hexagonal Zn4In2O7 [P63/mmc] | r2SCAN meta-GGA | shear modulus: 48 GPa | Young's modulus E: 130 GPa
tetragonal KBa4Ca(BO3)3Te [I4/mcm] | r2SCAN meta-GGA | shear modulus: 17 GPa | Young's modulus E: 47 GPa